According to r²SCAN+U, monoclinic Li$_4$CoCl$_6$ (lithium cobalt chloride) (Cc) has an average net Bader charge per Li atom of 0.91 e, an average net Bader charge per Co atom of 1.21 e and an average net Bader charge per Cl atom of -0.81 e.
At the r²SCAN+U level, tetragonal Mg$_2$FeF$_6$ (magnesium iron fluoride) (P4$_2$/mnm) shows an average net Bader charge per Mg atom of 1.80 e, an average net Bader charge per Fe atom of 1.61 e and an average net Bader charge per F atom of -0.87 e.
According to r²SCAN, monoclinic Sr-Mg-Pd compound Sr$_2$MgPd$_2$ (C2/m) has an average net Bader charge per Sr atom of 1.27 e, an average net Bader charge per Mg atom of 1.31 e and an average net Bader charge per Pd atom of -1.93 e.
According to r²SCAN+rVV10, triclinic C$_{26}$H$_{36}$N$_2$O$_6$P$_2$ (P$\bar{1}$) has an average net Bader charge per C atom of 0.10 e, an average net Bader charge per H atom of 0.04 e, an average net Bader charge per P atom of 3.79 e, an average net Bader charge per O atom of -1.43 e and an average net Bader charge per N atom of -1.60 e.
According to r²SCAN, Gd(SH)S (P21/m) has an average net Bader charge per Gd atom of 1.96 e, an average net Bader charge per H atom of 0.00 e and an average net Bader charge per S atom of -0.98 e.
At the r²SCAN+rVV10 level, rhombohedral Cs$_8$Au$_3$Br$_4$F (R$\bar{3}$m) shows an average net Bader charge per Cs atom of 0.82 e, an average net Bader charge per Au atom of -0.78 e, an average net Bader charge per Br atom of -0.83 e and an average net Bader charge per F atom of -0.90 e.
At the r²SCAN+U level, triclinic Ni$_4$O(PO$_4$)$_2$ (P$\bar{1}$) shows an average net Bader charge per Ni atom of 1.38 e, an average net Bader charge per P atom of 3.88 e and an average net Bader charge per O atom of -1.48 e.
According to r²SCAN+rVV10, trigonal Cs$_3$Ag$_2$SrBr$_9$ (cesium silver strontium bromide) (P$\bar{3}$m1) has an average net Bader charge per Cs atom of 0.87 e, an average net Bader charge per Ag atom of 0.68 e, an average net Bader charge per Sr atom of 1.54 e and an average net Bader charge per Br atom of -0.61 e.
At the r²SCAN level, LaYPtCu (Amm2) shows an average net Bader charge per La atom of 1.34 e, an average net Bader charge per Y atom of 1.64 e, an average net Bader charge per Pt atom of -1.91 e and an average net Bader charge per Cu atom of -1.06 e.
At the r²SCAN level, rhombohedral Nb-Pt compound Nb$_7$Pt (R$\bar{3}$m) shows an average net Bader charge per Nb atom of 0.24 e and an average net Bader charge per Pt atom of -1.71 e.
According to r²SCAN, cubic Au-Cd compound Au$_3$Cd (Pm$\bar{3}$m) has an average net Bader charge per Au atom of -0.23 e and an average net Bader charge per Cd atom of 0.69 e.
According to r²SCAN, FePd2Ag (R3m) has an average net Bader charge per Fe atom of 0.57 e, an average net Bader charge per Pd atom of -0.32 e and an average net Bader charge per Ag atom of 0.06 e.